Calculated properties

Within r2SCAN+rVV10, C₆H₁₈F₄O₂P₂Si (P2₁/c) is found to have a 3p orbital population per P atom (occupied states) of 2.0, a phosphorus 3p band centre (filled states only, valence band top at zero) of -5.07 eV, a 2p orbital population per O atom (occupied states) of 5.0, an oxygen 2p band centre (filled states only, valence band top at zero) of -2.33 eV, a 2p orbital population per F atom (occupied states) of 5.7 and a fluorine 2p band centre (filled states only, valence band top at zero) of -2.27 eV.

ordered AgIn₀.₅Ga₀.₅Te₂ (I-4) was studied in r2SCAN+rVV10 shifted to the HSE06 gap, where its calculated absorption edge offset above Eg equals 0.11 eV, its lowest photon energy with direct absorption coefficient α_dir ≥ 10 μm⁻¹ equals 2.15 eV, its optical absorption coefficient for vertical transitions at a wavelength of 589 nm equals 9.1 per μm and its ideal PCE at 0.5 μm absorber thickness (direct transitions only) equals 29.8 %.